Mg₄Sc₃Ag (P4/mmm, #123), (110) facet, 9.8 Å thick film by hybrid DFT (HSE06) => theoretical bandgap 0.0 eV
TlKS (Pnma, #62) by SCAN => m_e* 0.56 m_0
Nb₂MoGa₂ (P4/mbm, #127), (100) facet, 13.5 Å thick film by optB88-vdW => DOS near E_F (about ±0.2 eV) 0.669 states/eV per atom
MnFe2Ni (P3m1), (11-20) surface, 6.1 Å film by hybrid DFT (HSE06) => theoretical bandgap 0.0 eV